Computed values

| Crystal | System | Functional | Remark | A<sub>iso</sub>(²⁵Mg) [MHz] | Anisotropic ²⁵Mg hyperfine coupling constant b (A∥ = a + 2b) [MHz] |
|---|---|---|---|---|---|
| MgO (magnesium oxide) | Hf<sub>Mg</sub> center, charge +1, spin 1/2, about D4h symmetry, nucleus: Mg with 6 O at 2.08 to 2.14 Å, 3.02 Å from the atom with the most spin, mean of 4 alike | PBEsol on HSE06 geometries | not a gapped ground state in this method; the isotropic part lacks core polarization | -2.63 | -0.15 |